1. Rb2NiCl5 (rubidium nickel chloride) [I4mm]: HISS computed band gap 2.08 eV